Calculated properties

Q: What does r2SCAN give for an O vacancy with added NH near the interface of amorphous Al2O3 on β-Ga2O3(-201) (1.1 Å into the amorphous Al2O3 from interface 1) (remark: one site in one model; shallow levels aren't counted; the passivant doesn't stay bonded at the defect; a charge that is stable in HSE06 wasn't tried in r2SCAN; its depth differs with its charge)?
A: The stable charge state at E<sub>F</sub> = VBM of β-Ga<sub>2</sub>O<sub>3</sub> is 2 e and the favored defect charge state with the Fermi level at E<sub>C</sub> of β-Ga<sub>2</sub>O<sub>3</sub> is 0.00 e.